formula & symmetry & case & method & result \\
\hline
monoclinic HfO2 & No. 14 & fluorine–nitrogen complex (FO–NO) & r2SCAN & lowest obtained energy ΔE_min at 3.56 Å defect spacing and charge 0, measured from the closest-pair configuration 0.13 eV; lowest obtained energy ΔE_min at 4.03 Å defect spacing and charge 0, measured from the closest-pair configuration 0.05 eV; lowest obtained energy ΔE_min at 4.17 Å defect spacing and charge 0, measured from the closest-pair configuration 0.07 eV; lowest obtained energy ΔE_min at 4.26 Å defect spacing and charge 0, measured from the closest-pair configuration -0.02 eV; lowest obtained energy ΔE_min at 4.61 Å defect spacing and charge 0, measured from the closest-pair configuration 0.17 eV; lowest obtained energy ΔE_min at 4.72 Å defect spacing and charge 0, measured from the closest-pair configuration 0.19 eV \\
wurtzite GaN & P63mc & Ge on Ga's site next to Sc on Ga's site & r2SCAN & lowest obtained energy ΔE_min at 4.5 Å defect spacing and charge +1, measured from the closest-pair configuration 0.02 eV \\
zinc blende GaAs & No. 216 & carbon–silicon complex (CAs–SiGa) & r2SCAN & lowest obtained energy ΔE_min at 4.7 Å defect spacing and charge 0, measured from the closest-pair configuration 0.17 eV \\
wurtzite AlN & - & gallium–yttrium complex (GaAl–YAl) & r2SCAN & lowest obtained energy ΔE_min at 4.37 Å defect spacing and charge 0, measured from the closest-pair configuration -0.02 eV \\
monoclinic ZrO2 & No. 14 & hafnium–hafnium complex (HfZr–HfZr) & r2SCAN & lowest obtained energy ΔE_min at 4.56 Å defect spacing and charge 0, measured from the closest-pair configuration 0.00 eV \\
wurtzite ZnO & No. 186 & chlorine–sodium complex (ClO–NaZn) & r2SCAN & lowest obtained energy ΔE_min at 3.23 Å defect spacing and charge 0, measured from the closest-pair configuration 0.14 eV; lowest obtained energy ΔE_min at 3.79 Å defect spacing and charge 0, measured from the closest-pair configuration 0.27 eV; lowest obtained energy ΔE_min at 4.57 Å defect spacing and charge 0, measured from the closest-pair configuration 0.33 eV \\